Task: estimate the HSE06 hybrid DFT result for Ga-site Au ($\mathrm{Au_{Ga}}$) in 3C-GaP (net spin 2 μB at charge 0 and 1 μB at charge -1) (remark: the spin is unsure).
Answer: transition level above valence band (0/-1) 0.57 eV and transition level below conduction band (0/-1) 1.69 eV

Q: What does ωB97M-V/SMD//B3LYP-D4 give for the second TS of hydrolytic Si–O bond scission by H2O in aqueous SiF$_{3}$-OSiF$_{3}$ (a molecular model of SiO$_{2}$) (3 further explicit waters, in pure water, associative path; at this point: H transfer)?
A: The Si-O Wiberg bond order (bond to the leaving group) is 0.61, the intrinsic atomic orbital charge on the central Si is 2.04 e and the intrinsic atomic orbital charge on the leaving O is -1.03 e.

Task: estimate the r2SCAN meta-GGA result for epsilon-Au$_{3}$In (r2SCAN structure, axes a < c < b).
Answer: ballistic conductance per area (across the (111) plane) 0.803 ×10¹⁵ S/m²

Task: estimate the ωB97M-V//ωB97X-D3(BJ) result for the gas-phase ligand exchange Ni(CH2CHCH2)Cp + AlCl3 → Ni(CH2CHCH2)Cl + AlCpCl2 (remark: not checked against measurements).
Answer: reaction enthalpy at 298 K 96.3 kJ/mol, Gibbs energy of reaction at 100 °C and 1 bar 83.3 kJ/mol, Gibbs energy of reaction at 200 °C and 1 bar 80.0 kJ/mol, Gibbs energy of reaction at 300 °C and 1 bar 76.8 kJ/mol and Gibbs energy of reaction at 400 °C and 1 bar 73.7 kJ/mol